First-principles data

Compound  Symmetry  Functional  Atomic volume [Å³/atom]
potassium cobalt nitride KCoN  P21/c, #14  DFT (r2SCAN)  18.4
barium lead chloride Ba3PbCl8  I4/mmm, #139  DFT (r2SCAN)  31.8